{"formula": "removal of SH from gaseous Ge(SH)3 to leave Ge(SH)2", "xc": "B2GP-PLYP-D3(BJ)//ωB97X-D3(BJ)", "remark": "not checked against measurements", "bond dissociation energy at 0 K [eV]": 1.33}
{"formula": "removal of one chlorine atom from an isolated Zr(SiH3)Cl3 molecule to leave Zr(SiH3)Cl2", "xc": "B2GP-PLYP-D3(BJ)//ωB97X-D3(BJ)", "remark": "not checked against measurements", "bond dissociation energy at 0 K [eV]": 5.19}
{"formula": "the gas-phase dissociation Ta(O)Me → TaO + CH3", "xc": "r2SCAN-D4//ωB97X-D3(BJ)", "remark": "not checked against measurements", "bond dissociation energy at 0 K [eV]": 2.72}
{"formula": "Nb(NH2)(g) dissociating to Nb(g) and NH2(g)", "xc": "CCSD(T)//ωB97X-D3(BJ)", "remark": "not checked against measurements", "bond dissociation energy at 0 K [eV]": 3.91}
{"formula": "removal of one iodine atom from an isolated OsI4 molecule to leave OsI3", "xc": "PBE0-D3(BJ)//ωB97X-D3(BJ)", "remark": "not checked against measurements", "bond dissociation energy at 0 K [eV]": 2.25}
{"formula": "the gas-phase dissociation MoSCl2 → MoCl2 + S", "xc": "PBE0-D3(BJ)//ωB97X-D3(BJ)", "remark": "not checked against measurements", "bond dissociation energy at 0 K [eV]": 4.52}
{"formula": "gas-phase atomization of LaO to La + O", "xc": "CCSD(T)//ωB97X-D3(BJ)", "remark": "not checked against measurements; includes a large, rough spin-orbit shift; spin-contaminated; an atom's spin-orbit lowering may be too small", "bond dissociation energy at 0 K [eV]": 7.92}
{"formula": "gas-phase dissociation YCl2(SMe) → YCl(SMe) + Cl", "xc": "B2GP-PLYP-D3(BJ)//ωB97X-D3(BJ)", "remark": "not checked against measurements", "bond dissociation energy at 0 K [eV]": 5.30}
{"formula": "the gas-phase dissociation InMe3(NHMe2) → InMe3 + HNMe2", "xc": "PBE0-D3(BJ)//ωB97X-D3(BJ)", "remark": "not checked against measurements", "bond dissociation energy at 0 K [eV]": 0.76}
{"formula": "gas-phase dissociation BMe2I → BMeI + CH3", "xc": "PBE0-D3(BJ)//ωB97X-D3(BJ)", "remark": "not checked against measurements", "bond dissociation energy at 0 K [eV]": 4.33}
{"formula": "removal of one fluorine atom from an isolated SF6 molecule to leave SF5", "xc": "PBE0-D3(BJ)//ωB97X-D3(BJ)", "remark": "not checked against measurements", "bond dissociation energy at 0 K [eV]": 4.16}
{"formula": "removal of one chlorine atom from an isolated RuCl2(CO)2 molecule to leave RuCl(CO)2", "xc": "B2GP-PLYP-D3(BJ)//ωB97X-D3(BJ)", "remark": "not checked against measurements", "bond dissociation energy at 0 K [eV]": 2.81}
{"formula": "the gas-phase dissociation Ru(EtCp)Et(CO)2 → RuEt(CO)2 + EtCp", "xc": "PBE0-D3(BJ)//ωB97X-D3(BJ)", "remark": "not checked against measurements", "bond dissociation energy at 0 K [eV]": 3.63}
{"formula": "removal of OH from gaseous B(OH)2 to leave B(OH)", "xc": "ωB97M-V//ωB97X-D3(BJ)", "remark": "not checked against measurements", "bond dissociation energy at 0 K [eV]": 4.07}
{"formula": "removal of one fluorine atom from an isolated TiF4 molecule to leave TiF3", "xc": "r2SCAN-D4//ωB97X-D3(BJ)", "remark": "not checked against measurements", "bond dissociation energy at 0 K [eV]": 6.01}
{"formula": "the gas-phase dissociation WF3(NH2) → WF2(NH2) + F", "xc": "ωB97M-V//ωB97X-D3(BJ)", "remark": "not checked against measurements; a ground state's spin is unsure", "bond dissociation energy at 0 K [eV]": 5.19}
{"formula": "removal of one oxygen atom from an isolated WO2(OH)2 molecule to leave WO(OH)2", "xc": "r2SCAN-D4//ωB97X-D3(BJ)", "remark": "not checked against measurements", "bond dissociation energy at 0 K [eV]": 7.38}
{"formula": "gas-phase dissociation SiI(OMe)2 → Si(OMe)2 + I", "xc": "B2GP-PLYP-D3(BJ)//ωB97X-D3(BJ)", "remark": "not checked against measurements", "bond dissociation energy at 0 K [eV]": 1.35}
{"formula": "gas-phase dissociation Ir(hfac)(CO)2 → Ir(CO)2 + hfac", "case": "hfac: hexafluoroacetylacetonato", "xc": "ωB97M-V//ωB97X-D3(BJ)", "remark": "not checked against measurements", "bond dissociation energy at 0 K [eV]": 4.54}
{"formula": "gas-phase dissociation InMe2(vinyl) → InMe2 + C2H3", "xc": "r2SCAN-D4//ωB97X-D3(BJ)", "remark": "not checked against measurements", "bond dissociation energy at 0 K [eV]": 2.77}
{"formula": "removal of one oxygen atom from an isolated MoO2I molecule to leave MoOI", "xc": "PBE0-D3(BJ)//ωB97X-D3(BJ)", "remark": "not checked against measurements", "bond dissociation energy at 0 K [eV]": 6.02}
{"formula": "removal of one fluorine atom from an isolated BF(NH3) molecule to leave B(NH3)", "xc": "PBE0-D3(BJ)//ωB97X-D3(BJ)", "remark": "not checked against measurements", "bond dissociation energy at 0 K [eV]": 7.01}
{"formula": "gas-phase dissociation P(tBu) → P + tBu", "xc": "B2GP-PLYP-D3(BJ)//ωB97X-D3(BJ)", "remark": "not checked against measurements", "bond dissociation energy at 0 K [eV]": 2.37}
{"formula": "the gas-phase dissociation SiCl3(OH) → SiCl2(OH) + Cl", "xc": "CCSD(T)//ωB97X-D3(BJ)", "remark": "not checked against measurements", "bond dissociation energy at 0 K [eV]": 4.81}
{"formula": "removal of one fluorine atom from an isolated SiF(OH)2 molecule to leave Si(OH)2", "xc": "r2SCAN-D4//ωB97X-D3(BJ)", "remark": "not checked against measurements", "bond dissociation energy at 0 K [eV]": 4.82}
{"formula": "gas-phase dissociation MoO2(NEtMe) → MoO(NEtMe) + O", "xc": "ωB97M-V//ωB97X-D3(BJ)", "remark": "not checked against measurements", "bond dissociation energy at 0 K [eV]": 6.48}
{"formula": "reaction Ge2H6(g) → 2 GeH3(g)", "xc": "ωB97M-V//ωB97X-D3(BJ)", "remark": "not checked against measurements", "bond dissociation energy at 0 K [eV]": 2.90}
{"formula": "the gas-phase dissociation TMDSO → CH3SiHOSiH(CH3)2 + CH3", "case": "parent molecule: 1,1,3,3-tetramethyldisiloxane", "xc": "r2SCAN-D4//ωB97X-D3(BJ)", "remark": "not checked against measurements", "bond dissociation energy at 0 K [eV]": 3.65}
{"formula": "removal of one chlorine atom from an isolated MoO2HCl molecule to leave MoO2H", "xc": "CCSD(T)//ωB97X-D3(BJ)", "remark": "not checked against measurements; some of this molecule's thresholds have a large triples correction", "bond dissociation energy at 0 K [eV]": 4.51}
{"formula": "removal of one fluorine atom from an isolated ZrF4(NH3) molecule to leave ZrF3(NH3)", "xc": "PBE0-D3(BJ)//ωB97X-D3(BJ)", "remark": "not checked against measurements", "bond dissociation energy at 0 K [eV]": 6.61}
{"formula": "removal of one hydrogen atom from an isolated WH2F4 molecule to leave WHF4", "xc": "PBE0-D3(BJ)//ωB97X-D3(BJ)", "remark": "not checked against measurements", "bond dissociation energy at 0 K [eV]": 2.06}
{"formula": "removal of one hydrogen atom from an isolated CoH(CO)2 molecule to leave Co(CO)2", "xc": "B2GP-PLYP-D3(BJ)//ωB97X-D3(BJ)", "remark": "not checked against measurements; the double hybrid and the other functionals disagree; spin-contaminated", "bond dissociation energy at 0 K [eV]": 1.24}